r2SCAN run on half-Heusler TiNiGe (No. 216) finished: enthalpy of formation = -0.7 eV/atom
r2SCAN run on TiCrFeGa (No. 216) finished: enthalpy of formation = -0.2 eV/atom
r2SCAN run on Sc₄Cu₃Au (No. 47) finished: imaginary dielectric function ε_2 (interband only) at 3 eV = 7.5, imaginary dielectric function ε_2 (interband only) at 5 eV = 9.4
r2SCAN run on La₃Pt₄Au₂ (No. 12) finished: Fermi-level density of states = 0.44 per eV per atom
r2SCAN run on Ca2Rh3IrAs4 (P-4m2) finished: 4p-projected electron count per As site in the occupied bands = 3.7, mean energy of the filled arsenic 4p states measured from the Fermi level = -4.54 eV
r2SCAN+rVV10 run on La₂CuSe (No. 63) finished: C_abs/V of a small sphere in water (400–700 nm) = 30 μm²/μm³, C_abs/V of a small sphere in water (700–1350 nm) = 8.9 μm²/μm³
r2SCAN run on GaRhMoO6 (P42nm) finished: E_hull = 43 meV per atom, E_coh per atom = 5.15 eV/atom, crystal density = 6.39 g/cc
r2SCAN run on Sr₂Ni₄SnGe₃ (No. 115) finished: average Bader volume of Sr = 17.4 Å3, average Bader volume of Ni = 16.0 Å3, average Bader volume of Sn = 21.5 Å3, average Bader volume of Ge = 20.1 Å3
r2SCAN run on SrCu₄Sn (No. 216), Mössbauer hyperfine parameters of 119Sn finished: Sn Mössbauer isomer shift with respect to CaSnO₃ or SnO₂ = 1.84 mm/s, ΔE_Q(Sn) = 0.00 mm/s
r2SCAN+rVV10 run on La₂In₅Bi₅ (No. 12) finished: La 5d projected DOS at the Fermi level (states/eV per La atom) = 0.35, La 4f projected DOS at the Fermi level (states/eV per La atom) = 0.12, In 5s projected DOS at the Fermi level (states/eV per In atom) = 0.10, In 5p projected DOS at the Fermi level (states/eV per In atom) = 0.22, Bi 6s projected DOS at the Fermi level (states/eV per Bi atom) = 0.030, Bi 6p projected DOS at the Fermi level (states/eV per Bi atom) = 0.41
r2SCAN+U run on K2MnSnF6 (R-3) finished: E_hull = 95 meV per atom, crystal density = 3.64 g/cc, formation energy per atom including spin-orbit coupling = -2.781 eV/atom
r2SCAN run on YCrPaO₆ (No. 149) finished: m_h* (ab plane) = 6.7 m₀, effective hole mass along the crystallographic c axis = 24 m₀
r2SCAN run on MgZrRhAl (F-43m) finished: mean atomic volume = 17 Å³ per atom
r2SCAN run on CsNdNb₂O₇ (No. 123) (remark: 4f levels left out) finished: E_hull = 42 meV per atom, crystal density = 5.58 g/cc
r2SCAN run on Ag₂HgGeSeS₃ (No. 8) finished: stiffness matrix element C11 = 89.4 GPa, stiffness matrix element C12 = 33.1 GPa, stiffness matrix element C13 = 50.3 GPa, stiffness matrix element C22 = 70.4 GPa, stiffness matrix element C23 = 42.5 GPa, stiffness matrix element C33 = 67.5 GPa
r2SCAN run on MnPdCu₂ (No. 123) finished: d(log moment)/d(log volume) = 0.15, B = 150 GPa